Q: What does rev-vdW-DF2 give for AlH2(N(CH3)3) adsorbed on Al/Cu-terminated η2-CuAl(001) (axes b < c < a)?
A: The shortest bond between an Al atom of the adsorbate and an Al atom of the surface is 2.58 Å, the shortest interfacial Al–Cu bond, adsorbate Al to surface Cu is 2.66 Å, the shortest interfacial H–Al bond, adsorbate H to surface Al is 1.72 Å, the intramolecular Al–N bond length of the adsorbed species is 2.10 Å, the max. C-N bond length (adsorbate) is 1.49 Å and the max. Al-H bond length (adsorbate) is 1.83 Å.

Q: What does ωB97M-V/C-PCM//B3LYP-D4 give for the aqueous oxidation of the Si-Si bond of SiH(SiH₃)₂-SiH₃ (a silicon cluster model) by H₂O₂ with H₃O⁺ (one-step oxidation mechanism, with 3 additional explicit waters, etchant as a preformed complex at 1 M) (remark: this method missed its lab check; the change with temperature is unreliable; another saddle is lower in this method)?
A: The log10 k (Eyring, per bond, k in s⁻¹, 80 °C, 1 M preassociated etchant) is -10.5.